First-principles data

| crystal | symmetry | system | functional | result |
|---|---|---|---|---|
| Y6In2O | Fm-3m | - | r²SCAN+rVV10 | calculated E_gap 0.00 eV |
| Pd2CdAl | P4/mmm | - | r²SCAN | volume 15.6 Å³/atom |
| Mg2ZnSeS2 | Cmc2_1 | - | HSE | calculated E_gap 3.88 eV |
| Mg4HgCd11Te16 | I-42m | - | HSEsol | E_f -0.64 eV atom⁻¹ |
| CaWN3 | C2/m | - | an optimally tuned hybrid with spin-orbit coupling | calculated E_gap 1.42 eV |
| Ba2LuBiO6 | R-3 | - | HSE | calculated smallest direct gap 3.63 eV |
| Rb2CdO2 | Pbcn | - | r²SCAN | elastic shear modulus 14 GPa; modulus of elasticity 38 GPa |
| HfRhSi | Pnma | dilute Sr impurity | r²SCAN | solution energy of Sr relative to its pure element 1.36 eV; Sr dissolution enthalpy under solute-saturated conditions 2.20 eV; change in crystal volume on incorporating a single strontium impurity 10.8 Å^3 |
| Na4OBr2 | I4/mmm | - | a fit to the RPA's screening (on r²SCAN's bands) | screening wavenumber 1.17 Å⁻¹ |
| LaNi4Al | Cmmm | - | r²SCAN | total magnetic moment per atom 0.00 μ_B/atom |
| Sc2CuGe | P2_1/m | (011)-oriented surface | r²SCAN | surface energy per unit area 1.35 J/m2 |
| PrBi2O4Br | P4/mmm | - | r²SCAN | elastic shear modulus 36 GPa; modulus of elasticity 92 GPa |